Calculated properties

compound	symmetry	case	method	remark	formation enthalpy [eV]
Zr2Cr3Si	P63/mmc	neutral Si vacancy, 36-atom cell, from the pure elements	HSE06	doubtful: it includes the strain energy of another functional's geometry	5.12
PdPt6Mg	#225	neutral Pt antisite on the Pd site, 32-atom cell, from the pure elements	PET-OMat-S (machine-learned potential)	-	0.03
Sn2PtSc6	#157	neutral Sc vacancy (13-fold site), 27-atom cell, from the pure elements	PBEsol	-	1.97
BeHg6Te7	R3	neutral Te vacancy (site 2 of 3), 28-atom cell, from the pure elements	r2SCAN	doubtful: it includes the strain energy of another functional's geometry	1.80